Computed values

## HfO₂ in the tetragonal P42/nmc structure with Ba replacing 3.12% of the cations, charge-balanced by vacancies on 1.56% of the O sites, clamped to the polar phase's (001) plane at -2% biaxial strain, in its own lowest orientation, one quasi-random Hf31BaO63 cell
HSE06 on r²SCAN+rVV10 geometries results
remark: the same calculation in r2SCAN+rVV10 missed its lab check; the tetragonal cell is distorted, and is tetragonal only on average
energy relative to the polar Pca21 film: 49.3 meV per formula unit

## wurtzite AlN with Y on 16.7% of the cation sites, (0001) film at -2% biaxial strain, one quasi-random Al40Y8N48 cell, lowest unconstrained path found for polarization reversal in 48 formula units
DFT-PBEsol results
remark: not checked against measurements
switching barrier: 64.2 meV per formula unit

## an isolated pair of neutral Mn and Cd atoms, lowest electronic state found, spin-unrestricted
scalar-relativistic Hartree-Fock results
remark: unlike r2SCAN's
net number of unpaired spins (1.2 Å apart): 5
net number of unpaired spins (1.3 Å apart): 7
net number of unpaired spins (1.4 Å apart): 7
net number of unpaired spins (1.5 Å apart): 7
net number of unpaired spins (1.6 Å apart): 7
net number of unpaired spins (1.8 Å apart): 7

## dissociative electron attachment to gas-phase Mo(allyl) yielding allyl⁻ and Mo
r²SCAN-D4//ωB97X-D3(BJ) results
remark: not checked against measurements
thermochemical threshold energy at 0 K: 1.24 eV

## wurtzite Zn₀.₆₇Mg₀.₃₃O with 4.17% of the anions replaced by S, stress-free, one quasi-random Zn32Mg16O46S2 cell, single domain
DFT (LDA) results
remark: the same calculation in r2SCAN+rVV10 missed its lab check
piezoelectric constant d33: 15.0 pm/V
piezoelectric constant d31: -7.0 pm/V
piezoelectric constant d15: -11.6 pm/V
piezoelectric constant d33,f of a clamped film (along c): 7.33 pm/V

## In₂O₃ in the amorphous state, O atom (bonded to 3 In; 3.83 Å from the defect) (the lower in shift of 2 such) at an O vacancy (charge +2; the missing O was bonded to 3 In; nearest metals In at 2.4 Å, In at 2.6 Å, In at 2.8 Å, In at 3.8 Å and In at 3.9 Å)
DFT-r2SCAN results
remark: not checked against measurements; a learned potential made the glass; without the cell's charged background, about 0.2 eV higher per unit of positive charge; with the core hole its sign may differ
initial-state O 1s binding-energy shift (relative to its element's mean in the defect-free film): -0.08 eV
initial-state O 1s binding-energy shift (relative to the same atom without the defect): 0.20 eV

## MoOCl₂/Mo(321) adsorption system
RPBE//rev-vdW-DF2 results
remark: the same calculation in rev-vdW-DF2 missed its lab check; some starts fell apart, so it may be short-lived
adsorption energy (negative if bound): -4.43 eV
formation energy (against Mo(s), HCl(g), H2O(g) and H2(g)): -3.85 eV

## gaseous VOCl, name: chlorooxovanadium
binary-encounter-Bethe (BEB) theory on Hartree-Fock orbitals with an ωB97M-V threshold results
remark: not checked against measurements; Hartree-Fock's electronic state may differ from DFT's
electron-impact ionization rate coefficient (Maxwellian electrons, kT = 2 eV): 1.6e-16 m³/s
electron-impact ionization rate coefficient (Maxwellian electrons, kT = 3 eV): 1.4e-15 m³/s
electron-impact ionization rate coefficient (Maxwellian electrons, kT = 5 eV): 9.9e-15 m³/s
electron-impact ionization rate coefficient (Maxwellian electrons, kT = 10 eV): 5.2e-14 m³/s

## pristine tungsten (110) substrate, O atom (bonded to C, and to 2 W of the surface; one of 2 alike) of intact adsorbed tricarbonyl(2,3-dimethylbutadiene)ruthenium, coverage 0.88 per nm²
PBEsol ΔSCF on r²SCAN+rVV10 geometries results
remark: not checked against measurements; at best metastable, as a reacted form is lower
core-level O 1s binding-energy shift (relative to O bonded to C in gaseous Ru(dmbd)(CO)3, after adding the adsorbate-free surface's work function): -2.63 eV

## In-Ga-Zn oxide (amorphous, 2:1:1 metal atomic ratio), 99 O atoms, defect-free, quenched sample 6
HSE06 on r²SCAN geometries results
remark: such values missed their lab check; a learned potential made the glass
mean size of the quadrupole coupling C_Q of ¹⁷O (over all): 3.59 MHz
mean size of the quadrupole coupling C_Q of ¹⁷O (over the 44 bonded to 3 metals): 4.71 MHz
mean size of the quadrupole coupling C_Q of ¹⁷O (over the 55 bonded to 4 metals): 2.70 MHz

## indium phosphide (F-43m), Cd_In at the ISF on the (111) plane, charge -1
DFT-r2SCAN results
Bader charge of Cd (on the site nearest the fault plane): 0.65 e
distance from Cd to its nearest atom (on the site nearest the fault plane): 2.564 Å
Bader charge of Cd (far from the fault): 0.64 e
distance from Cd to its nearest atom (far from the fault): 2.559 Å

## In-Ga-Zn oxide (amorphous, 3:1:1 metal atomic ratio), O atom (bonded to 4 In at 2.08 to 2.57 Å), defect-free, quenched sample 3
LAK on r²SCAN geometries results
remark: such values missed their lab check; a learned potential made the glass
quadrupole coupling C_Q of ¹⁷O: 2.50 MHz

## Si dangling bond (backed by three Si) with added OH near the interface of HfO2 on Si(001), 0.7 Å into the Si from interface 2, the lower (001) face of Si against HfO2
DFT-r2SCAN results
remark: one site in one model; the site was built around H, so may be tight; a lower structure may be missing; the passivant also bonds to other atoms; a nearby site is lower; a lower state of another sort isn't counted; not checked against measurements
passivation reaction energy (negative if exothermic) exchanging atoms with O2 molecules and H2 molecules (Fermi level at mid-gap of Si): -4.63 eV
passivation reaction energy (negative if exothermic) from H2O, releasing 1/2 H2 (Fermi level at mid-gap of Si): -2.15 eV

## attack of aqueous OH⁻ on the SiGeSn cluster model Si(SiH₃)(SnH₃)(OH)-SiH₃ with cleavage of the Si–Si bond, 3 further explicit waters, etchant at 1 mol/L, associative path
LC-ωPBE-D3(BJ)/SMD//B3LYP-D4 results
remark: this method missed its lab check
Gibbs energy barrier at 25 °C (largest rise from the reactants or any minimum reached first): 52.3 kJ/mol
log10 of the Eyring rate per bond in s⁻¹ (25 °C, 1 mol/L of etchant): 3.6

## gas-phase reaction SbCl3(NH3) → SbCl3 + NH3
PBE0-D3(BJ) results
Sb-N distance to the leaving ligand in the reactant: 2.669 Å
total Wiberg-Mayer bond order to the leaving ligand: 0.20
relaxed force constant of the bond that breaks: 27 N/m
Bader charge on the leaving ligand in the reactant: 0.08 e
electronic dissociation energy to unrelaxed fragments: 55 kJ/mol

## Y- and Ta-codoped o-ZrO₂ (Pca2₁), Y at 6.25% and Ta at 6.25% of the cation sublattice, (001) film at +2% biaxial strain, one quasi-random Zr28Y2Ta2O64 cell, uniform polarization reversal with oxygen crossing the cation planes, through Pbcm
HSE06 on r²SCAN+rVV10 geometries results
remark: not checked against measurements
switching barrier: 180.0 meV per formula unit

## hydroxylated α-Al₂O₃(0001) with 15.3 bridge-bonded OH per nm², in which 15.3 OH per nm² have been substituted by F, 1.37 nm² cell
r²SCAN+rVV10 results
remark: from a provisional projection
mean F-Al ICOHP (added F bonded to 2 Al): -5.29 eV
mean F-Al bond order ICOBI (added F bonded to 2 Al): 0.37

## amorphous InGaZnO₄ with a low mass density of 5.24 g cm⁻³, Zn atom (bonded to 4 O at 1.88 to 2.07 Å), defect-free, quenched sample 4
DFT-r2SCAN results
remark: such values missed their lab check; a learned potential made the glass
quadrupole coupling C_Q of ⁶⁷Zn: -28.9 MHz
field-gradient asymmetry η: 0.55

## Co(MeCp)2 adsorbed on α-cristobalite SiO2(101) with 4.9 single silanols per nm², coverage 0.61 per nm², intact
r²SCAN+rVV10 results
net Bader charge on the adsorbate: 0.04 e
vacuum level shift on adsorption: -0.42 eV
magnitude of the adsorbate's Hirshfeld spin moment: 1.01 μB

## cubic boron arsenide, Zn interstitial (Znᵢ), charge +2, no free-carrier scattering, 1e20 defects/cm³
HSE06 (partly with r²SCAN force constants) + T-matrix and Boltzmann transport results
remark: the same calculation in r2SCAN missed its lab check on dopants that give free carriers
reduction of the lattice thermal conductivity at 300 K: 92 %
added thermal resistivity at 300 K: 6.7 m K/kW

## clean (111) surface of copper, reaction RuO4 → RuO3* + O* at a full inhibitor layer of butylphosphonic acid (bound by BuPO3H2 → PC4H10O3* + ½ H2; 5.4 per nm²), 1.48 nm² cell
rev-vdW-DF2//r²SCAN+rVV10 results
remark: not checked against measurements; a higher saddle may lie on the way; from a constrained structure, not a true saddle; the inhibitors move aside, over an unknown barrier
transition-state energy (relative to the separated reactants): 2.11 eV
shift of the transition-state energy by the inhibitor (inhibited less uninhibited surface, each at its best site): 3.90 eV

## the aqueous cleavage of the Zr-N bond of Zr(OH)3-NHZr(OH)3 (a cluster model of the oxidised surface of a nitride of Zr) by acid hydrolysis with H3O⁺, 3 further explicit waters, etchant at 1 mol/L, hydrolysis
ωB97M-V/SMD//B3LYP-D4 results
remark: this method missed its lab check; rough, as its top isn't a saddle; the metal has fewer neighbors than in many solids, so may react far more easily than its film; the metal may hold too few waters; ωB97M-V's barriers on metals are below measured ones; forms with a further bridge, which can be much lower, were left out
gas-phase electronic part of the Gibbs energy barrier at 25 °C: 68.8 kJ/mol
continuum solvation part of the Gibbs energy barrier at 25 °C: -3.3 kJ/mol
zero-point part of the Gibbs energy barrier at 25 °C: -10.5 kJ/mol
thermal enthalpy part of the Gibbs energy barrier at 25 °C: 0.3 kJ/mol
entropic (-TΔS) part of the Gibbs energy barrier at 25 °C: -0.8 kJ/mol

## scandium trialuminide (Pm-3m), argon trapped by the scandium vacancy, Ar next to 12 Al
PBEsol on rescaled r²SCAN geometries results
remark: not checked against measurements; the small cell strains the interstitial, raising its energy
binding energy of interstitial Ar to the vacancy (positive if they attract, without zero-point energy): 4.44 eV
binding energy of interstitial Ar to the vacancy (positive if they attract, with zero-point energy from r2SCAN): 4.43 eV

## AlN(10-10), with one OH on each top Al and one H on each top N, surface Al atom (bonded to 4 N; 2.6 Å below the surface's top heavy atom; one of 6 alike)
r²SCAN ΔSCF on r²SCAN+rVV10 geometries results
remark: its lab check passed, but had no case like this; the surface is metastable, as it has a lower form; its calibration, in a metal, may not carry over
core-level Al 2p3/2 binding energy (from the vacuum level, calibrated to one measured line): 78.54 eV

## niobium arsenide (I4₁md), freestanding 0.59 nm thick membrane with (001) surface orientation, made, 4 atomic layers, unlike faces with the top one Nb-terminated, 300 K, current along the more conductive in-plane <100> axis, by projection on atomic spheres
DFT-r2SCAN results
remark: magnetic here, unlike the bulk, perhaps spuriously
share of the ballistic conductance (layer 1 from the top, Nb): 53.8 %
share of the ballistic conductance (layer 2 from the top, As): 5.7 %
share of the ballistic conductance (layer 3 from the top, Nb): 24.8 %
share of the ballistic conductance (layer 4 from the top, As): 15.7 %

## CN adsorbed on Ni/Si-terminated NiSi(010) (axes b < a < c)
optB88-vdW//rev-vdW-DF2 results
remark: the same calculation in rev-vdW-DF2 missed its lab check
formation energy (against CH4(g), NH3(g) and H2(g)): 1.97 eV

## HfWSi (Pnma), r2SCAN structure, axes b < a < c
PBEsol + Boltzmann transport with a constant relaxation time results
remark: the same calculation in r2SCAN missed its lab check on Hall coefficients for a constant mean free path; a component's sign depends on the scattering that is assumed
ordinary weak-field Hall coefficient at 295 K (negative if electron-like) (field along a): -1.57 ×10⁻¹⁰ m³/C
ordinary weak-field Hall coefficient at 295 K (negative if electron-like) (field along b): -5.95 ×10⁻¹⁰ m³/C
ordinary weak-field Hall coefficient at 295 K (negative if electron-like) (field along c): -1.08 ×10⁻¹⁰ m³/C
ordinary weak-field Hall coefficient at 295 K (negative if electron-like) (averaged over directions): -2.87 ×10⁻¹⁰ m³/C

## (001)-oriented polar orthorhombic Hf₀.₅Zr₀.₅O₂ film (space group Pca2_1) between two short-circuited RuAl(110) electrodes, 8 cation planes thick, ordered alloy, CsCl-type RuAl strained to fit the film, abrupt single-domain model, polarization counted from cubic fluorite, polarized from bottom to top, with one O moved from the film's outermost layer into the electrode at the top interface, one per 79 Å², neutral cell, planes counted from the interface that the polarization points away from
r²SCAN+rVV10 results
remark: not checked against measurements
mean cation Bader charge in cation plane 1: 2.49 e
mean cation Bader charge in cation plane 2: 2.67 e
mean cation Bader charge in cation plane 3: 2.67 e
mean cation Bader charge in cation plane 4: 2.67 e
mean cation Bader charge in cation plane 5: 2.67 e
mean cation Bader charge in cation plane 6: 2.67 e

## gas-phase formation of Rh(NH₂NH)Cl₂ and HCl from RhCl₃ and N₂H₄ by protonolysis
transition-state theory with Eckart tunneling on r²SCAN-D4//ωB97X-D3(BJ) results
remark: the same calculation in ωB97M-V missed its lab check on rates; in ωB97M-V at 300 °C it's limited by collisions, so only an upper bound; a ground state's spin is unsure; overstated, as the saddle lies below the reactants
log10 of the rate constant in cm³ molecule⁻¹ s⁻¹ (100 °C, high-pressure limit): -9.4
log10 of the rate constant in cm³ molecule⁻¹ s⁻¹ (200 °C, high-pressure limit): -9.3
log10 of the rate constant in cm³ molecule⁻¹ s⁻¹ (300 °C, high-pressure limit): -9.3
log10 of the rate constant in cm³ molecule⁻¹ s⁻¹ (400 °C, high-pressure limit): -9.2

## H-saturated Si(100)-2×1 (two H per dimer, one on each Si), band of the Si-N stretch of N bonded to two C and Si (mixed with the motion of the slab's own bonds; one mode per cell) at the reacting site after the step Si-H* + Hf(NEtMe)4 → Si-NEtMe* + HfH(NEtMe)3, 1.2 nm² cell
DFT-PBEsol results
remark: not checked against measurements; the product may have lower forms; rough, from few k-points
infrared intensity (per cell, summed over both in-plane directions): 12 km/mol

## CHCHCHCCHO/Ir(111) adsorption system
optB88-vdW//rev-vdW-DF2 results
remark: the same calculation in rev-vdW-DF2 missed its lab check
formation energy (against CH4(g), H2O(g) and H2(g)): 4.79 eV

## surface reaction SiBrCH₃* → CH₃* + SiBr* on the Si termination of TiSi(210) indexed with b < c < a
optB88-vdW//rev-vdW-DF2 results
remark: not checked against measurements
reaction energy (each species adsorbed separately): 0.70 eV